{"formula": "CuInTe2", "sg": "I-42d", "xc": "r2SCAN meta-GGA", "second-order elastic constant C33 [GPa]": 66.9, "second-order elastic constant C44 [GPa]": 29.9, "second-order elastic constant C66 [GPa]": 30.3}
{"formula": "211 MAX phase AlCNb2", "xc": "r²SCANh", "second-order elastic constant C33 [GPa]": 316, "second-order elastic constant C44 [GPa]": 150, "second-order elastic constant C66 [GPa]": 104}
{"formula": "ErPdBi", "sg": "F-43m", "xc": "OFR2", "second-order elastic constant C33 [GPa]": 147, "second-order elastic constant C44 [GPa]": 45.7, "second-order elastic constant C66 [GPa]": 45.7}
{"formula": "uvarovite (Ca3Cr2O12Si3)", "expt.": "C44 84 GPa (uvarovite, garnet, single crystal, 298 K)", "xc": "optB88-vdW", "second-order elastic constant C33 [GPa]": 292, "second-order elastic constant C44 [GPa]": 80.1, "second-order elastic constant C66 [GPa]": 80.1}